DFT results

Crystal  Case  Functional  Remark  Result
gaseous PMe2(vinyl)  -  PBE0-D3(BJ)  -  dipole moment 1.24 D; highest occupied molecular orbital (HOMO) energy -6.28 eV; calculated HOMO–LUMO gap 5.94 eV; zero-point vibrational energy 310.5 kJ mol⁻¹; standard molar entropy at 298 K 348 J/(mol K); wavenumber of the strongest IR-active mode in the harmonic approximation 955 cm^-1
gaseous SnF3  name: tin trifluoride  ωB97M-V without VV10//ωB97X-D3(BJ)  -  dipole moment 3.17 D
gaseous Si(SiMe3)Cl3  -  PBE0-D3(BJ)  -  dipole moment 3.16 D; highest occupied molecular orbital (HOMO) energy -7.87 eV; calculated HOMO–LUMO gap 7.48 eV; zero-point vibrational energy 308.0 kJ mol⁻¹; standard molar entropy at 298 K 474 J/(mol K); wavenumber of the strongest IR-active mode in the harmonic approximation 869 cm^-1
gaseous Mg(OiPr)2  -  PBE0-D3(BJ)  -  dipole moment 0.00 D; highest occupied molecular orbital (HOMO) energy -7.07 eV; calculated HOMO–LUMO gap 6.02 eV; zero-point vibrational energy 512.7 kJ mol⁻¹; standard molar entropy at 298 K 476 J/(mol K); wavenumber of the strongest IR-active mode in the harmonic approximation 1274 cm^-1
gaseous SiH2IOCH3  -  ωB97X-D3(BJ)  -  dipole moment 1.57 D
gaseous MoO(SiH2ClO)ClI2  -  ωB97X-D3(BJ)  -  dipole moment 2.78 D
gaseous SiMe2I2  name: diiododimethylsilane  ωB97M-V without VV10//ωB97X-D3(BJ)  -  dipole moment 2.24 D
gaseous CoCp(CO)2  name: dicarbonyl(cyclopentadienyl)cobalt  ωB97M-V without VV10//ωB97X-D3(BJ)  -  dipole moment 2.07 D
free pair of neutral argon and tungsten atoms  lowest electronic state found, positive if the W end is positive  scalar-relativistic r2SCAN  -  dipole moment with the atoms 0.3 Å apart -2.16 D; dipole moment with the atoms 0.35 Å apart -2.19 D; dipole moment with the atoms 0.4 Å apart -2.85 D; dipole moment with the atoms 0.45 Å apart -2.73 D; dipole moment with the atoms 0.5 Å apart -2.72 D; dipole moment with the atoms 0.6 Å apart -2.38 D
gaseous W(NtBu)2(OEt)2  -  PBE0-D3(BJ)  -  dipole moment 1.26 D; highest occupied molecular orbital (HOMO) energy -6.37 eV; calculated HOMO–LUMO gap 6.10 eV; zero-point vibrational energy 1034.9 kJ mol⁻¹; standard molar entropy at 298 K 673 J/(mol K); wavenumber of the strongest IR-active mode in the harmonic approximation 1140 cm^-1
gaseous W(iPr)Cl5  -  PBE0-D3(BJ)  -  dipole moment 3.01 D; highest occupied molecular orbital (HOMO) energy -7.87 eV; calculated HOMO–LUMO gap 3.39 eV; zero-point vibrational energy 263.2 kJ mol⁻¹; standard molar entropy at 298 K 498 J/(mol K); wavenumber of the strongest IR-active mode in the harmonic approximation 372 cm^-1
gaseous Ir(SiHCl2)(CO)2  -  ωB97X-D3(BJ)  -  dipole moment 0.99 D
free pair of neutral sulfur and gold atoms  lowest electronic state found, positive if the Au end is positive  scalar-relativistic r2SCAN  -  dipole moment with the atoms 0.7 Å apart -1.47 D; dipole moment with the atoms 0.8 Å apart 0.91 D; dipole moment with the atoms 0.9 Å apart 1.38 D; dipole moment with the atoms 1 Å apart 0.11 D; dipole moment with the atoms 1.1 Å apart 0.77 D; dipole moment with the atoms 1.2 Å apart 1.17 D
gaseous CoH(NH2)(CO)2(NO)  -  ωB97X-D3(BJ)  spin-contaminated; a species has a lower, rearranged form  dipole moment 1.00 D
free pair of neutral magnesium and selenium atoms  lowest electronic state found, positive if the Se end is positive  scalar-relativistic r2SCAN  -  dipole moment with the atoms 1.1 Å apart -1.25 D; dipole moment with the atoms 1.2 Å apart -1.89 D; dipole moment with the atoms 1.3 Å apart -2.69 D; dipole moment with the atoms 1.4 Å apart -3.56 D; dipole moment with the atoms 1.5 Å apart -4.39 D; dipole moment with the atoms 1.6 Å apart -5.10 D
gaseous ZnMeCl  name: chloro(methyl)zinc  ωB97M-V without VV10//ωB97X-D3(BJ)  -  dipole moment 2.52 D
gaseous POF2  name: difluorooxophosphorus  ωB97M-V without VV10//ωB97X-D3(BJ)  -  dipole moment 1.89 D
gaseous Hf(CH3O)3Cl  -  ωB97X-D3(BJ)  -  dipole moment 3.66 D
gaseous ZnCl(SMe)  -  PBE0-D3(BJ)  -  dipole moment 2.15 D; highest occupied molecular orbital (HOMO) energy -7.12 eV; calculated HOMO–LUMO gap 5.88 eV; zero-point vibrational energy 105.8 kJ mol⁻¹; standard molar entropy at 298 K 344 J/(mol K); wavenumber of the strongest IR-active mode in the harmonic approximation 493 cm^-1
gaseous AuMe3(thf)  thf: tetrahydrofuran  PBE0-D3(BJ)  -  dipole moment 4.44 D; highest occupied molecular orbital (HOMO) energy -5.94 eV; calculated HOMO–LUMO gap 5.53 eV; zero-point vibrational energy 598.2 kJ mol⁻¹; standard molar entropy at 298 K 500 J/(mol K); wavenumber of the strongest IR-active mode in the harmonic approximation 916 cm^-1
gaseous GaMe2(dmp)  dmp: 3-dimethylaminopropyl  PBE0-D3(BJ)  -  dipole moment 3.57 D; highest occupied molecular orbital (HOMO) energy -6.44 eV; calculated HOMO–LUMO gap 6.10 eV; zero-point vibrational energy 631.2 kJ mol⁻¹; standard molar entropy at 298 K 467 J/(mol K); wavenumber of the strongest IR-active mode in the harmonic approximation 3032 cm^-1
free pair of neutral lithium and mercury atoms  lowest electronic state found, positive if the Hg end is positive  scalar-relativistic r2SCAN  -  dipole moment with the atoms 2.6 Å apart -0.56 D
gaseous RuO(PhEt)  PhEt: ethylbenzene  ωB97X-D3(BJ)  -  dipole moment 5.25 D
gaseous CrO2(HCOO)Cl  -  ωB97X-D3(BJ)  -  dipole moment 1.85 D